| compound | space group | case | functional | result |
|---|---|---|---|---|
| Ti2NbN3 | C2/m | shear strain of +1.2% between the [010] and [100] directions | DFT-LDA | average nearest-neighbor distance 2.093 angstrom; minimum first-shell distance around N 2.069 angstrom; longest N–neighbour distance in the first coordination sphere 2.157 angstrom |
| RhTe2 | P-3m1 | on the lattice of CoTe2 | rev-vdW-DF2 | in-plane ρλ product 10.30 10⁻¹⁶ Ω m²; c-axis resistivity–mean free path product 15.88 10⁻¹⁶ Ω m² |